We ran DFT-PBEsol on Li2LuYFe2H12 (I-42d) and found that its E_f is -0.6 eV per atom.
We ran r2SCAN+rVV10 on Al2MgSiAs4 (I-4, No. 82) and found that its E_f is -0.5 eV per atom.
We ran DFT-r2SCAN on magnesium germanium nitride (MgGeN2) (I-42d, No. 122) and found that its E_f is -0.7 eV per atom.
We ran DFT-r2SCAN on Rb2Y2Al2OS6 (P-31m) and found that its E_f is -2.0 eV per atom.
When Ba5La19Bi3S29 (P1) is calculated with DFT-r2SCAN, the E_f is -2.3 eV per atom.
When GaCl2F (Immm, No. 71) is calculated with r2SCAN+rVV10, the E_f is -1.9 eV per atom.
We ran DFT-r2SCAN on InY3S2 (P63/mmc, No. 194) and found that its E_f is -1.7 eV per atom.
We ran HSE06+D3 on W15Te6Se10S14 (P-6, No. 174) and found that its E_f is -0.6 eV per atom.
We ran DFT-r2SCAN on Nb2CaBaO6 (R32, No. 155) and found that its E_f is -3.0 eV per atom.
When germanium selenide (GeSe) (Cmcm, No. 63) is calculated with rev-vdW-DF2, the E_f is -0.2 eV per atom. Measurements on GeSe (Pnma) find a formation enthalpy of -50.3 kJ/mol (298.15 K).
We ran r2SCAN+rVV10 on Dy7S6F9 (C2/m, No. 12) (no spin) and found that its E_f is -3.6 eV per atom.
When Fe2Mn2ThP12 (C2/m, No. 12) is calculated with DFT-r2SCAN, the E_f is -0.5 eV per atom.
When Zn2SiF6 (Pa-3, No. 205) is calculated with DFT-HSE06, the E_f is -2.6 eV per atom.
We ran DFT-r2SCAN on Hg3Pd2La (P6/mmm, No. 191) and found that its E_f is -0.4 eV per atom.
When Mg13Se7S6 (R-3) is calculated with DFT-r2SCAN, the E_f is -1.5 eV per atom.
We ran DFT-r2SCAN on SnZrO4 (P2/c, No. 13) and found that its E_f is -2.8 eV per atom.